Computed values

Compound	Symmetry	System	Method	Result
AgAl2S4	P-42m	+0.5% biaxial strain in the (001) plane	r²SCAN+D3(BJ)-ATM	DOS near EF (about ±0.2 eV) 0.607 states/eV per atom; strain energy per atom 0.376 meV per atom; ⟨σ∥⟩ (tension positive) 0.452 GPa
rhombohedral Bi1 C1 Zr6	#148	constrained to the Zr₆CSb lattice	HSE06	DOS near EF (about ±0.2 eV) 0.327 states/eV per atom; G_Hill 64.43 GPa; E_VRH 164.3 GPa; elastic constant C11 210.4 GPa; elastic constant C12 72.28 GPa; elastic constant C13 80.40 GPa
beta-MoGe₂	#139	(100)-plane biaxial strain: +2.4%	HSE06	DOS near EF (about ±0.2 eV) 0.103 states/eV per atom
tetragonal C4 Mo1 V3	#139	-	r2SCAN	DOS near EF (about ±0.2 eV) 0.545 states/eV per atom; G_Hill 221.3 GPa; E_VRH 542.5 GPa; elastic constant C11 679.0 GPa; elastic constant C12 153.8 GPa; elastic constant C13 153.8 GPa